## InF3(01-12), ligand transfer F* + SnCl4 → Cl* + SnFCl3, which hands Cl to a top In atom (originally bonded to 6 F), 1.17 nm² cell
HSE06-D3(BJ)//r²SCAN+rVV10 results
remark: not checked against measurements
energy of the most strongly bound state found (relative to the separated reactants): -1.55 eV
reaction energy (from the most strongly bound state found to the separated products): 1.54 eV

## HfF4(100), ligand transfer F* + Ti(NMe2)4 → NMe2* + TiF(NMe2)3, which hands NMe2 to a top Hf atom (originally bonded to 6 F), 1.52 nm² slab cell
r²SCAN+rVV10 results
remark: not checked against measurements
energy of the most strongly bound state found (relative to the separated reactants): -2.68 eV
reaction energy (from the most strongly bound state found to the separated products): 2.07 eV

## ScF3(100) surface at a six-coordinate site, ligand transfer F* + Hacac → acac* + HF, which hands acac to a top Sc atom (originally bonded to 6 F), 1.62 nm² slab cell
rev-vdW-DF2//r²SCAN+rVV10 results
remark: not checked against measurements
energy of the most strongly bound state found (relative to the separated reactants): -1.87 eV
reaction energy (from the most strongly bound state found to the separated products): 1.16 eV

## surface-fluorinated β-Ga2O3(010), 11.6 F nm⁻², ligand transfer F* + NbCl5 → Cl* + NbFCl4, which hands Cl to a top Ga atom (originally bonded to 3 F and 2 O), 1.37 nm² slab cell
rev-vdW-DF2//r²SCAN+rVV10 results
remark: not checked against measurements; the surface is metastable, as it has a lower form
energy of the most strongly bound state found (relative to the separated reactants): -2.21 eV

## LaF3(0001), ligand transfer F* + HI → I* + HF, which hands I to a top La atom (originally bonded to 9 F), 1.33 nm² cell
rev-vdW-DF2//r²SCAN+rVV10 results
remark: not checked against measurements
energy of the most strongly bound state found (relative to the separated reactants): -0.62 eV

## m-HfO2(-111) fluorinated to 18.3 F per nm², ligand transfer F* + In(CH3)3 → CH3* + InF(CH3)2, which hands CH3 to a top Hf atom (originally bonded to 5 F and 3 O), 1.31 nm² slab cell
ωB97M-V//r²SCAN+rVV10 results
remark: not checked against measurements; the starting site has a lower form; the surface is metastable, as it has a lower form
energy of the most strongly bound state found (relative to the separated reactants): -1.50 eV
reaction energy (from the most strongly bound state found to the separated products): 2.54 eV

## fluorinated wurtzite ZnO(10-10), with 11.9 F per nm², ligand transfer F* + TaCl5 → Cl* + TaFCl4, which hands Cl to a top Zn atom (originally bonded to 4 F and 1 O), 1.34 nm² cell
rev-vdW-DF2//r²SCAN+rVV10 results
remark: not checked against measurements; the surface is metastable, as it has a lower form
energy of the most strongly bound state found (relative to the separated reactants): -2.14 eV
reaction energy (from the most strongly bound state found to the separated products): 1.34 eV

## (-111) surface of β-ZrF4, ligand transfer F* + Ga(NMe2)3 → NMe2* + GaF(NMe2)2, which hands NMe2 to a top Zr atom (originally bonded to 6 F), 1.80 nm² slab cell
HSE06-D3(BJ)//r²SCAN+rVV10 results
remark: not checked against measurements
energy of the most strongly bound state found (relative to the separated reactants): -1.86 eV
reaction energy (from the most strongly bound state found to the separated products): 1.93 eV